SevenNet-l3i5+D3(BJ) (machine-learned potential) gives Cs2Br2ClF3 in P3m1 (remark: doubtful: it relaxed to a cell whose proportions differ from the given one's by over 8%) a ΔEf of -1.72 eV atom⁻¹.

BEEF-vdW gives NbVMo3 in Cmcm (remark: doubtful: it includes the strain energy of another functional's geometry) a ΔEf of -0.10 eV atom⁻¹.

r²SCAN predicts that ordered Mg0.25Zn0.75Pd in P4/mmm has a ΔEf of -0.63 eV atom⁻¹.

PET-OMAD-S (machine-learned potential) gives Hf6Ga2N in P-3m1 a ΔEf of -0.65 eV atom⁻¹.

r2SCAN+D3(BJ) gives Bi2OS2 in C2/m (remark: doubtful: it includes the strain energy of another functional's geometry) a ΔEf of -0.76 eV atom⁻¹.

HSE predicts that PbCdSn2Te4 in Pmmm (remark: doubtful: it includes the strain energy of another functional's geometry) has a ΔEf of -0.34 eV atom⁻¹.

DFT-LDA predicts that Pb5S3Se2 in C2/m (remark: doubtful: it includes the strain energy of another functional's geometry) has a ΔEf of -0.58 eV atom⁻¹.

DFT-LDA gives MgPbBr4 in P2/m (remark: doubtful: it includes the strain energy of another functional's geometry) a ΔEf of -1.45 eV atom⁻¹.

PET-OMat-S (machine-learned potential) gives TaW2S4Te2 in Cm (remark: doubtful: it includes the strain energy of another functional's geometry) a ΔEf of -0.63 eV atom⁻¹.

HSE predicts that ordered Hf0.2Zr0.8Zn in P4/mmm (remark: doubtful: it includes the strain energy of another functional's geometry) has a ΔEf of -0.28 eV atom⁻¹.

r²SCAN gives Nb2VW9 in Immm a ΔEf of -0.06 eV atom⁻¹.

r²SCAN predicts that B4PAs2Sb in R3m has a ΔEf of -0.01 eV atom⁻¹.

SCAN+rVV10 gives CuIrS2 in C2/m (remark: doubtful: it includes the strain energy of another functional's geometry) a ΔEf of -0.35 eV atom⁻¹.

DFT-LDA gives Pd7AlGe2 in I4/mmm (remark: doubtful: it includes the strain energy of another functional's geometry) a ΔEf of -0.52 eV atom⁻¹.

r²SCAN gives K4Mg4As2BiSb in I4mm a ΔEf of -0.75 eV atom⁻¹.

GGA-PBEsol predicts that Ti4MoIr5 in P4/mmm has a ΔEf of -0.71 eV atom⁻¹.

r²SCAN gives ordered Hf2.5Ti0.5Si2 in P4/m a ΔEf of -0.84 eV atom⁻¹.

HSE06+D3(BJ) predicts that a free-standing 2D crystal of ScSe5 in Cmcm (1 ML) (remark: doubtful: it includes the strain energy of another functional's geometry) has a ΔEf of -0.57 eV atom⁻¹.

GGA-PBEsol gives CoPdNi in P3m1 a ΔEf of 0.08 eV atom⁻¹.

PET-OMat-S (machine-learned potential) predicts that CrCoP in Pnma has a ΔEf of -0.60 eV atom⁻¹.

OFR2 predicts that Au2Cu in I4/mmm (remark: doubtful: it includes the strain energy of another functional's geometry) has a ΔEf of -0.04 eV atom⁻¹.

r²SCAN gives Ba3FeTa2O9 in P-3m1 a ΔEf of -3.06 eV atom⁻¹.

GGA-PBEsol predicts that Sc4Au2CuGa in R-3m has a ΔEf of -0.64 eV atom⁻¹.

GGA-PBEsol gives Ti5CrN6 in C2/m (remark: not the ground state) a ΔEf of -1.68 eV atom⁻¹.